ωB97M-V//ωB97X-D3(BJ) gives the gas-phase ion-pair formation e⁻ + SiH2(OMe) → SiH2⁻ + OCH3⁺ (rearranged) + e⁻ (remark: not checked against measurements) a thermodynamic threshold (T = 0 K) of 9.75 eV.

HSE06//r²SCAN+rVV10 gives a rearranged form of α-cristobalite SiO2(101) with NH2, after replacing 3.7 NH2 per nm² by Cl (in-plane supercell area: 1.63 nm2) (remark: the surface is metastable, as it has a lower form) a shift of the vacuum level from the unmodified surface, relative to the potential deep in the slab of 1.73 eV.

DFT-PBEsol predicts that an Al monomer on Cu(111) (remark: the same calculation in r2SCAN+rVV10 missed its lab check on metal adatoms) has an energy change on adsorbing an isolated atom on the surface (negative if bound) of -3.386 eV.

RPBE//rev-vdW-DF2 gives the surface step Ru(CH2CHCH2)2* + H* → Ru(CH2CHCH2)* + CH3CHCH2* on the (0001) face of ruthenium (remark: the barrier may be far too high, as the path may not begin at the reactant's lowest pose) an activation energy Ea (reference: reactants adsorbed separately) of 1.12 eV.

r²SCAN-D4/SMD//B3LYP-D4 with no outer waters gives the aqueous conversion of [Sb(C2H4NO2)(OH)2(H2O)] (roughly square pyramidal, singlet, ligand bound by 1 amine N and 1 carboxyl O) to [Sb(C2H4NO2)(OH)2] (seesaw, singlet, ligand bound by 1 amine N and 1 carboxyl O) (balanced by liquid water; ligand, in any protonation state: glycinate) (remark: not checked against measurements) a ΔG° at 25 °C of -9.4 kJ mol⁻¹.

DFT (r2SCAN) predicts that an O atom (bonded to 1 In, 2 Ga and 1 Zn at 1.92 to 2.25 Å) in amorphous InGaZnO4 (cooled at 3 K/ps) (defect-free, quenched sample 8) (remark: such values missed their lab check; a learned potential made the glass) has a ¹⁷O C_Q of -1.73 MHz and a quadrupolar asymmetry parameter ηQ of 0.61.

PW6B95-D3(BJ)//ωB97X-D3(BJ) gives gaseous RhClF5 (remark: the doublet is spin-contaminated, so the true gap may be twice this) an energy of the doublet relative to the quartet of 16.0 kJ/mol.

ωB97M-V/SMD//B3LYP-D4 predicts that the aqueous oxidation of the Si-Si bond of SiH2(OH)-SiH2BH3⁻ (a cluster model of boron-doped silicon) by H2O2 (microsolvated by 3 additional H2O, c(etchant) = 1 mol/L, oxidation in multiple steps) (remark: this method missed its lab check) has a gas-phase ΔEel part of the activation Gibbs energy at 25 °C of 30.3 kJ mol⁻¹, a continuum solvation component of the Gibbs free energy barrier at 25 °C of 36.4 kJ mol⁻¹, a ZPE contribution to ΔG‡ at 25 °C of 3.1 kJ mol⁻¹, a finite-temperature enthalpy correction to the Gibbs free energy barrier (without ZPVE) at 25 °C of -2.8 kJ mol⁻¹ and a −TΔ‡S (25 °C) of 57.4 kJ mol⁻¹.

r²SCAN+rVV10 predicts that the reaction GeCl2(g) → GeCl2* (addition to dangling bonds; the Ge atom bridges the two sites) at the two atoms of one dimer (bare Si and bare Si) on otherwise H-covered Si(001)-2×1 (2.36 nm² cell) has a TS bond distance Ge-Si, shorter of the two bonds formed in the reaction of 2.46 Å, a distance between Ge and Si at the transition state, the longer of two bonds the reaction forms of 2.80 Å and a lower bound on the imaginary frequency of the transition state of 104 cm^-1.

DFT (r2SCAN) gives Mo self-diffusion along the coincidence interface of Mo(110) with bcc Ta(110) (commensurate 9:8 supercell, rotated 19.5°, with Ta strained 1.1%/1.1%) (remark: this method missed its lab check; an idealized interface; metastable, as the host can rebuild around the defect; the defect probably lies lower away from the interface; an atom of the conductor has entered the other material) an Em of the Mo self-interstitial along [-111] of 0.21 eV and an Em of the Mo self-interstitial along [1-12] of 0.21 eV.

a mean-field microkinetic model on RPBE//rev-vdW-DF2 (worse than guessing on published processes) predicts that ABC-type thermal ALD of NiSi2 (A = Ni(acac)2, B = Si2Cl6, C = H2) on NiSi2(111) with Si termination (doses: 10 Pa for 2 s then 100 Pa for 10 s then 100 Pa for 10 s, with 5 s purges, acac: acetylacetonate) (remark: this model missed its lab check; the model has no sink for the precursor's carbon, so any that stays limits growth; some by-products' volatility is assumed; saturation is unsure, as dense layers rebuild the surface; no growth of NiSi2; that may be false, as this functional puts deposition too far uphill) has a net Ni loading per cycle at T = 400 °C of 0.00 atoms/nm² and a net Si loading per cycle at T = 400 °C of 0.00 atoms/nm².

r²SCAN+rVV10 on r²SCAN geometries predicts that one impact of a neutral 15 eV He atom on bare W(100) (incident along the normal, on a line that passes 1.21 Å from W at the top and 1.58 Å from W at the top, slab at 0 K) (remark: not checked against measurements; one trajectory, not a mean; too near zero to tell its sign) has a ΔE from the pre-impact slab and free projectile to the relaxed slab and everything that left it, at rest of 0.00 eV.

ωB97M-V/C-PCM//B3LYP-D4 predicts that the aqueous cleavage of the Ge-N bond of Ge(OH)3-NH2 (a cluster model of the oxidised surface of a nitride of Ge) by F⁻ (3 further explicit waters, etchant at 1 mol/L, associative path) (remark: this method missed its lab check) has a Gibbs free energy barrier at 25 °C (largest rise from the reactants or any preceding minimum) of 31.3 kJ mol⁻¹ and a log10 of the reaction rate per bond in 1/s from the Eyring equation at 25 °C with 1 M etchant of 7.3.

DFT (r2SCAN) gives S substituting for Co at the coincidence interface of Si-terminated CoSi2(111) with Ta-terminated WC-type TaN(0001) (areal solute density 1/0.86 nm⁻², commensurate 7:12 surface cells, θ = 10.9°, ε(TaN) = -2.2%, -2.2%) (remark: not checked against measurements; an idealized interface, with no sites tried inside the TaN; the conductor would break within itself first) a substitutional-solute segregation energy to the CoSi2 fracture surface from bulk CoSi2 (negative for favorable segregation) of -2.32 eV.

RPA+rSE@PBEsol//r²SCAN+rVV10 gives HCl on the OH/H-terminated Si0.5Ge0.5(100) surface (OH on each dimer's Si, H on its Ge, on alternate sides of the row) (non-dissociative adsorption, θ = 0.82 nm⁻²) (remark: not checked against measurements; one random arrangement of the alloy) a ΔE_ads (negative means binding) of -0.44 eV.

DFT (r2SCAN) predicts that Ti at the Ru(0001)/bcc Ta(110) coincidence interface (substituting on the most compressed Ru site, one solute atom per 0.76 nm², matched at 6:5 surface cells, rotated by 19.5°, Ta strained by 0.2% and -1.8%) (remark: not checked against measurements; an idealized interface, with no sites tried inside the Ta) has a solute binding energy relative to a substitutional site in bulk Ru, negative if bound of 0.03 eV.

DFT (r2SCAN) predicts that polar orthorhombic (Pca21) Hf0.5Zr0.5O2 with Gd on 6.25% of the cation sites and compensating vacancies on 1.56% of the O sites (film orientation (111), 0% biaxial strain, single quasi-random Hf15Zr15Gd2O63 supercell, lowest unconstrained path located for switching 32 formula units) (remark: not checked against measurements) has a ΔEsw (switching barrier) of 39.9 meV per formula unit.

B3LYP-D4/C-PCM gives the oxidation of the Si–Si bond in the silicon cluster model SiF3–Si(SiH3)3 by aqueous peracetic acid (microsolvated by 3 additional H2O, c(etchant) = 1 mol/L, oxidation in multiple steps) (remark: this method missed its lab check) a free-energy increase ΔG at 25 °C between the two states identified by ωB97M-V as setting the barrier of 30.6 kJ mol⁻¹.

rev-vdW-DF2 gives the reaction Hf(N(CH3)2)(NH3)* → Hf(HN(CH3)2)(NH2)* on Hf/N-terminated HfN(100) (remark: the program warned about an electronic state; further bonds break past the saddle) a N–H distance in the transition state, breaking bond of 1.27 Å, a length of the forming N-H bond in the transition state of 1.37 Å, an abs(ν_imag) at the TS, rigid slab of 1110 cm^-1, a net atomic Bader charges summed over the adsorbate in the transition state of -0.10 e and an E_ZPE(TS) − E_ZPE(IS) of -0.10 eV.

DFT (r2SCAN) predicts that an In atom (bonded to 5 O; 3.72 Å from the defect) at an O vacancy holding one H (charge +1; as H on metal; the missing O was bonded to 3 In and 1 Ga; nearest metals In at 2.0 Å, Ga at 2.0 Å, In at 2.7 Å, In at 3.3 Å and Ga at 3.6 Å) in amorphous In-Ga-Zn oxide (In:Ga:Zn = 2:1:1) (remark: such values missed their lab check, which had only other elements; a learned potential made the glass) has a quadrupole coupling constant C_Q of ¹¹⁵In of 173 MHz and a quadrupolar asymmetry parameter ηQ of 0.63.

scalar-relativistic PBE0 predicts that an isolated Sr⁰–Ba⁰ atom pair (energy: CM frame, scattering: classical, potential: repulsive part, state: lowest found) (remark: not checked against measurements) has a MTCS at 100 eV of 6.08 Å², a MTCS at 300 eV of 3.64 Å², a MTCS at 1000 eV of 1.91 Å² and a MTCS at 3000 eV of 1.01 Å².

r²SCAN ΔSCF predicts that an In atom (with a share of the trapped electrons; neighbours O at 2.14, 2.27, 2.31 and 2.50 Å; nearest metal In at 2.93 Å; 2.01 Å from the defect) at an O vacancy (charge 0; the missing O was bonded to 2 In and 1 Ga; nearest metals In at 2.0 Å, In at 2.4 Å, Ga at 2.6 Å, Zn at 3.1 Å and In at 3.8 Å) in amorphous multicomponent oxide with In, Ga and Zn cations in a mole ratio of 1:1:2 (remark: not checked against measurements; a learned potential made the glass) has a ΔBE(In 3d) relative to the In mean in the defect-free film of -0.43 eV.

TASK predicts that D022 titanium trialuminide (Al3Ti-type structure) (remark: not checked against measurements) has a ballistic-limit conductance per cross-sectional area, current crossing the (001) plane of 0.500 ×10¹⁵ S/m², a ballistic-limit conductance per cross-sectional area, current crossing the (100) plane of 0.547 ×10¹⁵ S/m², a ballistic-limit conductance per cross-sectional area, current crossing the (110) plane of 0.493 ×10¹⁵ S/m², a ballistic-limit conductance per cross-sectional area, current crossing the (101) plane of 0.542 ×10¹⁵ S/m², a ballistic-limit conductance per cross-sectional area, current crossing the (111) plane of 0.504 ×10¹⁵ S/m² and an average Sharvin conductance per unit area over all plane orientations of 0.524 ×10¹⁵ S/m².

r²SCAN+rVV10 gives a slab model of the orthorhombic Pca21 HfO2 (111) surface (free-standing, 5 cation layers) (ε_biaxial = +3%, 1 OH⁻(ads) on P+ and 1 H⁺(ads) on P− per cell of area 48 Å², polar axis ∥ [001]) (remark: not checked against measurements) an out-of-plane distance between metal-ion layers 1 and 2, numbered from the positively poled face of 2.861 Å, an out-of-plane distance between metal-ion layers 2 and 3, numbered from the positively poled face of 2.864 Å, an out-of-plane distance between metal-ion layers 3 and 4, numbered from the positively poled face of 2.869 Å and an out-of-plane distance between metal-ion layers 4 and 5, numbered from the positively poled face of 2.854 Å.

r²SCAN ΔSCF on r²SCAN+rVV10 geometries predicts that a surface Mg atom (bonded to 5 O, and to O of the adsorbate; 0.1 Å above the adsorbate-free surface's top heavy atom) beside intact adsorbed MeOH on bare MgO(100) (coverage 0.71 per nm²) has a Mg 2p3/2 core-level shift with respect to the substrate line of 0.58 eV, an initial-state Mg 2p3/2 chemical shift referenced to the substrate signal of 0.34 eV and a Mg 2p3/2 core-level shift from the substrate line (final-state part only) of 0.24 eV.

LAK predicts that Pt2Al3 [P-3m1] (r2SCAN structure) has a ⟨vF⟩ of 10.9 ×10⁵ m/s.

rev-vdW-DF2 gives MoOCl2 adsorbed on Si-terminated tetragonal MoSi2(112) (remark: some starts fell apart, so it may be short-lived) a change in zero-point energy upon adsorption of 0.04 eV, a Bader charge on the adsorbate (net) of -1.69 e, an adsorbate-induced work function change, one adsorbate per 1.24 nm² of 0.48 eV and a highest harmonic vibrational frequency of the adsorbate of 662 cm^-1.

r²SCAN-D4//ωB97X-D3(BJ) predicts that Cl⁻ production by DEA to gas-phase WF2Cl3 with WF2Cl2 as the neutral fragment (remark: not checked against measurements) has a thermodynamic threshold (T = 0 K) of 0.04 eV.

r²SCAN+rVV10 predicts that the reaction GaCH3(g) + H* → GaH(CH3)* (insertion in a surface bond) at a surface P atom on InP(001)-2×2:H (1 H/dimer, cell area 1.39 nm²) has a length of the newly formed Ga-P bond in the product of 2.43 Å and a length of the newly formed Ga-H bond in the product of 1.55 Å.

HSE06-D3//r²SCAN+rVV10 predicts that Cl2 on the fluorinated β-Ga2O3(010) surface carrying 2.9 terminal and 8.7 bridging F atoms per nm² (non-dissociative adsorption, θ = 0.73 nm⁻²) (remark: not checked against measurements; the surface is metastable, as it has a lower form) has a ΔE_ads (negative means binding) of -0.53 eV.

PBEsol ΔSCF on r²SCAN+rVV10 geometries gives a C atom (bonded to O and Co, and to Rh of the surface; one of 2 alike) of intact adsorbed CoCp(CO)2 on bare Rh(111) slab (1.01 nm⁻² coverage) (remark: its lab check passed, but had no case like this; at best metastable, as a reacted form is lower) a C 1s binding energy (referenced to the Fermi level, calibrated to one measured line) of 285.73 eV.

r²SCAN+rVV10 gives EtOH adsorbed on bare β-Mo2N(001) (non-dissociative adsorption, θ = 0.69 nm⁻²) (remark: this method missed its lab check; the surface is metastable, as it has a lower form) a ΔE_ads (negative means binding) of -1.13 eV.